DFT results

* MoSeS in P-3m1: r2SCAN + SOC (remark: The undoped crystal's own electrons and holes change the coefficient by 10 μV/K or more up to 10¹⁹ per cm³ at 900 K, and the second set's often at heavier doping and lower temperature too. Those values hang on the gap, and on giving electrons and holes the same relaxation time. r2SCAN usually makes a gap too narrow. HSE06 gives these bands a gap of 1.29 eV) intrinsic electrical conductivity divided by the relaxation time at 600 K 0.0023 ×10¹⁸ per Ω m s, intrinsic electrical conductivity divided by the relaxation time at 900 K 0.066 ×10¹⁸ per Ω m s